First-principles data

vdW-DF-cx gives Nb3Te in Pm-3n a density of states within about 0.4 eV of the Fermi level of 0.527 states/eV per atom.
PET-MAD-S 1.6 (machine-learned potential) predicts that Ba3SrAu4Sn4 in C2/m has a shear modulus (Hill average) of 23.38 GPa, a Young's modulus (Hill average) of 59.83 GPa, a highest zone-centre vibration of the computed cell of 152.8 cm⁻¹, a Poisson's ratio (Hill average) of 0.280, a longitudinal speed of sound in a polycrystal of 3.116 km/s and a transverse speed of sound in a polycrystal of 1.723 km/s.
DD-r2SCANH gives CsFeCl4 in Pnma a calculated widest gap near the Fermi level of 6.002 eV, a calculated gap between filled and empty levels of 6.002 eV and a largest spin moment on one atom of 4.181 μB.
SevenNet-0+D3(BJ) (machine-learned potential) gives HfP2O6ClF in P3m1 (remark: doubtful: the cell and its end members may not have kept one structure) an energy of mixing from HfP2O6F2 and HfP2O6Cl2 in the P-3m1 structure of -2.799 meV/atom.
GGA-PBEsol gives the point defect V_Rh^0 (11-fold site) in HfRh6Ge3P in P-6m2 (33-atom simulation cell) a density of states within about 0.4 eV of the Fermi level of 0.451 states/eV per atom.
PBEsol+U+SOC predicts that NdNi2P2 in I4/mmm has a net moment of 0.6 μB per atom.
HSE predicts that the (11-20) face of UHg2 in P6/mmm (12.7 Å slab) (remark: doubtful: it includes the strain energy of another functional's geometry) has a surface energy of 0.8 J/m².
HSE gives MgH2OCl2 in Pnma a calculated band gap of 6.9 eV.
r²SCAN predicts that the (010) face of TaNbMoP3 in Cm (9.8 Å slab) has a surface energy of 2.5 J/m².
HSE gives CsKMg2As2 in P4mm a bulk modulus of 20 GPa.
HISS predicts that the (100) face of Cs2RbMnO4 in Imm2 (9.4 Å slab) has an ionization potential of 5.2 eV.
HSE gives the (110) face of Ti3WIr2 in P4/mmm (8.8 Å slab) (remark: doubtful: it includes the strain energy of another functional's geometry) a surface energy of 2.5 J/m².